Compound	Case	Method	Remark	Mean optical permittivity
polar o-ZrO$_{2}$ with 12.5% of the cations replaced by Sc and 3.12% of the O sites left vacant as compensation	stress-free, one quasi-random Zr28Sc4O62 cell	r2SCAN+rVV10	not checked against measurements; the polar phase is strongly distorted	4.94
monoclinic (P21/c) HfO2 with W on 12.5% of the cation sites and compensating vacancies on 6.25% of the cation sites	stress-free, one quasi-random Hf26W4O64 cell	r2SCAN meta-GGA	not checked against measurements	4.68
tetragonal (P42/nmc) ZrO2 with Ge on 6.25% of the cation sites	clamped to the polar phase's (001) plane at +2% biaxial strain, in its own lowest orientation, one quasi-random Zr30Ge2O64 cell	r2SCAN meta-GGA	not checked against measurements; the tetragonal cell is distorted, and is tetragonal only on average	4.84
t-ZrO$_{2}$:Er (P42/nmc) with 6.25% Er on the cation sublattice and 1.56% charge-compensating V_O on the O sublattice	clamped to the polar phase's (001) plane at 0% biaxial strain, in its own lowest orientation, one quasi-random Zr30Er2O63 cell	DFT-LDA	not checked against measurements	5.47
polar Pca2₁ phase of HfO$_{2}$ with 12.5 cat.% Sn	stress-free, one quasi-random Hf28Sn4O64 cell	HSE06 hybrid DFT	not checked against measurements	4.38
polar orthorhombic (Pca21) Hf0.25Zr0.75O2	stress-free, one quasi-random Zr24Hf8O64 cell	r2SCAN meta-GGA	not checked against measurements	4.96
tetragonal (P42/nmc) HfO2 with Sn on 37.5% of the cation sites	stress-free, one quasi-random Hf20Sn12O64 cell	DFT-LDA	not checked against measurements; the tetragonal cell is distorted, and is tetragonal only on average	5.07
P21/c monoclinic phase of HfO$_{2}$ with Sc dopants on 9.38% of cation sites and P co-dopants on 9.38%	stress-free, one quasi-random Hf26Sc3P3O64 cell	r2SCAN meta-GGA	not checked against measurements	4.37
Sr+Ta co-substituted ZrO$_{2}$ with the tetragonal P42/nmc structure (cation-site fractions: 3.12% Sr, 6.25% Ta)	stress-free, one quasi-random Zr29Ta2SrO64 cell	HSE06 hybrid DFT	not checked against measurements; the tetragonal cell is distorted, and is tetragonal only on average	4.71
vacancy-compensated Cd-doped Hf$_{0.5}$Zr$_{0.5}$O$_{2}$ (monoclinic, P21/c) with 9.38% Cd on cation sites and 4.69% vacancies on O sites	stress-free, one quasi-random Zr15Hf14Cd3O61 cell	HSE06 hybrid DFT	not checked against measurements	4.31
polar orthorhombic (Pca21) HfO2 with Te on 3.12% of the cation sites	stress-free, one quasi-random Hf31TeO64 cell	r2SCAN+rVV10	not checked against measurements	4.81
m-HfO$_{2}$ (P21/c) with Zr on 50% of cation sites, layered dopant ordering in contiguous cation planes normal to the polar-phase c axis	stress-free, Hf16Zr16O64 cell	r2SCAN+rVV10	not checked against measurements	4.74
polar Pca2₁ ZrO$_{2}$ with cation-site Y and anion-site F fractions of 3.12% and 1.56% respectively	stress-free, one quasi-random Zr31YO63F cell	DFT (PBEsol)	not checked against measurements	5.45
polar Pca2₁ phase of HfO$_{2}$ with 6.25 cat.% Si	stress-free, one quasi-random Hf30Si2O64 cell	DFT (PBEsol)	not checked against measurements	5.04
tetragonal (P42/nmc) phase of HfO$_{2}$ with cation-site V on 3.12% of cation sites and anion-site N on 1.56% of anion sites	stress-free, one quasi-random Hf31VO63N cell	r2SCAN+rVV10	not checked against measurements; the tetragonal cell is distorted, and is tetragonal only on average	4.82
P21/c monoclinic phase of ZrO$_{2}$ with Ca dopants on 3.12% of cation sites and Mo co-dopants on 3.12%	stress-free, one quasi-random Zr30CaMoO64 cell	DFT (PBEsol)	not checked against measurements	5.42
La,Ce-codoped polar orthorhombic (Pca2_1) ZrO$_{2}$ with La on 6.25% and Ce on 3.12% of the cation sites and compensating vacancies on 1.56% of the O sites	stress-free, one quasi-random Zr29La2CeO63 cell	HSE06 hybrid DFT	not checked against measurements	4.66
tetragonal (P42/nmc) Hf0.5Zr0.5O2 with Sn on 6.25% of the cation sites	clamped to the polar phase's (001) plane at 0% biaxial strain, in its own lowest orientation, one quasi-random Hf15Zr15Sn2O64 cell	r2SCAN meta-GGA	not checked against measurements	4.83
t-Hf$_{0.5}$Zr$_{0.5}$O$_{2}$:Ga (P42/nmc) with 12.5% Ga on the cation sublattice and 3.12% charge-compensating V_O on the O sublattice	clamped to the polar phase's (001) plane at +2% biaxial strain, in its own lowest orientation, one quasi-random Hf14Zr14Ga4O62 cell	r2SCAN+rVV10	not checked against measurements; the tetragonal cell is distorted, and is tetragonal only on average	4.67
HfO$_{2}$ with the tetragonal P42/nmc structure	clamped to the polar phase's (001) plane at 0% biaxial strain, in its own lowest orientation	r2SCAN meta-GGA	not checked against measurements	4.72
Y+V co-substituted ZrO$_{2}$ with the tetragonal P42/nmc structure (cation-site fractions: 9.38% Y, 9.38% V)	stress-free, one quasi-random Zr26Y3V3O64 cell	r2SCAN meta-GGA	not checked against measurements	5.11
tetragonal polymorph of Hf$_{0.5}$Zr$_{0.5}$O$_{2}$ (P42/nmc) with titanium replacing 12.5% of the host cations	clamped to the polar phase's (001) plane at 0% biaxial strain, in its own lowest orientation, one quasi-random Hf14Zr14Ti4O64 cell	r2SCAN meta-GGA	not checked against measurements; the tetragonal cell is distorted, and is tetragonal only on average	5.00
W-doped monoclinic Hf$_{0.5}$Zr$_{0.5}$O$_{2}$ (P21/c) with 12.5% of cation sites doped and charge-compensating cation vacancies on 6.25% of cation sites	stress-free, one quasi-random Zr14Hf12W4O64 cell	HSE06 hybrid DFT	not checked against measurements	4.45
Hf$_{0.5}$Zr$_{0.5}$O$_{2}$ in the tetragonal P42/nmc phase with 9.38% anion-site N substitution and compensating vacancies on 4.69% of the O sites	stress-free, one quasi-random Hf16Zr16O55N6 cell	r2SCAN+rVV10	not checked against measurements	5.22